{"compound": "Rh6MgSiAs3", "space_group": "P-6m2, no. 187", "method": "r2SCAN meta-GGA", "net moment [μB/atom]": 0.00}
{"compound": "Sn2ZnHgSb4", "space_group": "I-4, no. 82", "method": "r2SCAN+rVV10", "remark": "29% if the elements aren't told apart", "share of the equilibrium shape on its main form of face [%]": 23}
{"compound": "Sc8C4N", "space_group": "R-3m, no. 166", "system": "Ni_i defect", "method": "r2SCAN meta-GGA", "remark": "with one C atom pushed out of its site", "volume that one added Ni atom takes up [Å³]": 13.3}
{"compound": "Ga3PdZr3", "space_group": "C2/m, no. 12", "method": "a learned potential, on slabs that it relaxed and DFT didn't", "mean surface energy of the equilibrium shape, from slabs that a learned potential relaxed and DFT didn't [J/m²]": 1.929, "share of the equilibrium shape on its main form of face, from slabs that a learned potential relaxed and DFT didn't [%]": 19, "flatness of the equilibrium shape, from slabs that a learned potential relaxed and DFT didn't": 1.04, "elongation of the equilibrium shape, from slabs that a learned potential relaxed and DFT didn't": 1.04, "sphericity of the equilibrium shape, from slabs that a learned potential relaxed and DFT didn't": 0.96}
{"compound": "HgTi", "space_group": "P4/mmm, no. 123", "method": "revTPSS", "remark": "the magnetic order is undecided", "net moment [μB/atom]": 0.00}
{"compound": "La5Si4", "space_group": "P41212", "system": "(103) surface", "method": "r2SCAN meta-GGA", "surface energy [J/m2]": 0.96}
{"compound": "Ag7Ga", "space_group": "P4/mmm", "method": "r2SCAN meta-GGA", "energy of formation [eV/atom]": 0.01}
{"compound": "BaCrP2O8", "space_group": "C2/m, no. 12", "method": "r2SCAN+U", "density [g/cm³]": 3.97, "energy above competing phases [meV/atom]": 7}
{"compound": "Sc3O4", "space_group": "Cmmm, no. 65", "method": "r2SCAN+rVV10", "density [g/cm³]": 3.93, "cohesive energy [eV/atom]": 7.02, "states at Fermi level [per eV per atom]": 0.222}
{"compound": "FeCo4Al", "space_group": "C2/m", "method": "r2SCAN meta-GGA", "density [g/cm³]": 7.72, "energy above competing phases [meV/atom]": 58, "cohesive energy [eV/atom]": 4.73, "states at Fermi level [per eV per atom]": 0.73}
{"compound": "SnAg7Ba8Te8F8", "space_group": "F222, no. 22", "method": "r2SCAN+rVV10", "energy of formation [eV/atom]": -2.15}
{"compound": "Ga7InAs8", "space_group": "F-43m, no. 216", "system": "H_i defect", "method": "r2SCAN, against HSE06's band edges", "defect's donor level, below the conduction-band bottom [eV]": 0.24, "defect's deepest level, from the nearer band edge [eV]": 0.24, "defect's acceptor level, above the valence-band top [eV]": 0.82, "formation energy of interstitial H⁺ at the valence-band top [eV]": 1.41}
{"compound": "Mg4BaGe3", "space_group": "P4/mmm, no. 123", "method": "r2SCAN meta-GGA", "volume [Å³/atom]": 23.4}
{"compound": "Al2GeS", "space_group": "I-42d", "method": "a fit to the RPA's screening (on r2SCAN's bands)", "inverse range of the screening [Å⁻¹]": 1.18}
{"compound": "CdAg2SiTeSe3", "space_group": "Cm, no. 8", "method": "DD-r2SCANH with spin-orbit coupling", "excess of the least direct gap over the band gap by DD-r2SCANH [eV]": 0.00}
{"compound": "Al12In24ON36", "space_group": "P1, no. 1", "system": "no spin", "method": "r2SCAN meta-GGA", "energy of formation [eV/atom]": -0.58}
{"compound": "Pt2SeS", "space_group": "P-4m2, no. 115", "method": "r2SCAN meta-GGA", "bulk modulus [GPa]": 130}
{"compound": "HfCu4Te4", "space_group": "I-42m, no. 121", "method": "HSE06 hybrid DFT", "calculated least direct gap [eV]": 2.29, "calculated band gap with spin-orbit coupling [eV]": 1.93}
{"compound": "Ga4AuPd3", "space_group": "R3, no. 146", "method": "r2SCAN meta-GGA", "volume [Å³/atom]": 15.2}
{"compound": "(10-11) Pt2LaLi3 surface", "space_group": "P6/mmm, no. 191", "method": "r2SCAN meta-GGA", "surface energy [J/m2]": 0.87}
{"compound": "(101) Ir8Co surface", "space_group": "I4/mmm, no. 139", "method": "r2SCAN meta-GGA", "surface energy [J/m2]": 2.98}
{"compound": "In4GeS4", "space_group": "Pa-3", "method": "r2SCAN meta-GGA", "density-of-states mass of the electrons [mₑ]": 0.17, "density-of-states mass of the holes [mₑ]": 2.71, "electrons' least distance to the next band, among the states near their edge [eV]": 0.97, "electron mass in the lightest direction [mₑ]": 0.18, "electron mass in the heaviest direction [mₑ]": 0.18, "distance from the electrons' edge to the other spin's [eV]": 0.00}
{"compound": "Y7ScO12", "space_group": "C2/c", "method": "r2SCAN+rVV10", "shear modulus [GPa]": 67, "Young's modulus [GPa]": 176}
{"compound": "(111) Al2AuTi surface", "space_group": "P4/mmm, no. 123", "method": "r2SCAN+rVV10", "work function [eV]": 4.45}